1. Hf3Zn2Ga (P4/mmm): DFT (PBEsol) (remark: without LO-TO splitting) highest zone-center phonon frequency 200 cm⁻¹
2. rhombohedral Bi2Te3, uniaxial [1-100] strain of -3.6%: r2SCAN+D3(BJ) energy relative to the unstrained cell 7.319 meV/atom, uniaxial stress, positive in tension -1.821 GPa
3. AuIn3As2Te2 (P-4m2), [110], [001] shear strain component = +2.25%: DFT (PBEsol) (remark: without LO-TO splitting) highest zone-center phonon frequency 205 cm⁻¹
4. NbVB8 (C2/m), external pressure of 3 GPa: revTPSS density of states within about 0.2 eV of the Fermi level 0.305 states/eV per atom
5. Pt2Pd3 (I4/mmm): EAM (force field) shear modulus (Hill average) 62.20 GPa, Young's modulus (Hill average) 172.5 GPa, elastic constant C11 355.8 GPa, elastic constant C12 184.7 GPa, elastic constant C13 225.1 GPa, elastic constant C33 299.0 GPa
6. BaB2HfO6 (R-3): rev-vdW-DF2 mean electron effective mass 1.22 electron masses
7. AlTe (Fm-3m), uniaxial [001] strain of -1.5%: DFT-LDA volume 23.5 Å³ per atom
8. SrMg2Ti2O7 (Imm2), -2% uniaxial strain along [100]: DFT (PBEsol) (remark: without LO-TO splitting) highest zone-center phonon frequency 768 cm⁻¹
9. 2H-WSe2 (P63/mmc), uniaxial [11-20] strain of -1.5%: r2SCAN+D3(BJ) energy relative to the unstrained cell 2.976 meV/atom, uniaxial stress, positive in tension -3.090 GPa
10. NbTa2VC2 (Pm): PET-OMAD-S (machine-learned potential) bulk modulus 217 GPa
11. Pb2MgSSe2 (Imm2): DFT-LDA formation energy -0.76 eV per atom
12. Sn2GePb9 (P3m1): HISS bulk modulus 36 GPa
13. Li2PbGeSe2S2 (Fmm2): evGW@r2SCAN (remark: doubtful: the result may have an error that comes from the set-up or the analysis) computed band gap 2.60 eV
14. KCuC2 (P4/mmm): vdW-DF3-opt2 formation energy 0.26 eV per atom
15. ordered Sn0.5Ge2.5C (Cmm2), external pressure of 8 GPa: GFN1-xTB (tight binding) (remark: doubtful: it relaxed to a cell whose proportions differ from the given one's by over 8%) volume 16.1 Å³ per atom
16. Ba4FeCuO6 (C2/m): sX-LDA (remark: doubtful) largest spin moment on one atom 4.032 μB
17. BaMg4Ge2Si (P4/mmm): SevenNet-l3i5 (machine-learned potential) shear modulus (Hill average) 21.02 GPa, Young's modulus (Hill average) 54.67 GPa, elastic constant C11 77.18 GPa, elastic constant C12 29.57 GPa, elastic constant C13 33.23 GPa, elastic constant C33 64.60 GPa
18. Ga2Se5 (I4/m): rSCAN (remark: doubtful: it includes the strain energy of another functional's geometry) formation energy -0.46 eV per atom
19. Sr2Pb3GeSb3As (Cm): DFT (PBEsol) volume 30.9 Å³ per atom
20. ordered BeZn0.5Cd0.5S2 (Pc): HSEsol mean electron effective mass 0.30 electron masses
21. Ti2Ru3Al (P4/mmm): AM05 volume 13.8 Å³ per atom
22. MgCd2WO6 (R3): MACE-MPA-0+D3(BJ) (machine-learned potential) volume 11.9 Å³ per atom
23. ZrVC2 (P63/mmc): MGGAC computed band gap 0.00 eV
24. rocksalt InP, +0.5% equibiaxial strain in (110): HSE06 hybrid DFT lowest optical phonon at the zone centre (negative if imaginary) 138.6 cm⁻¹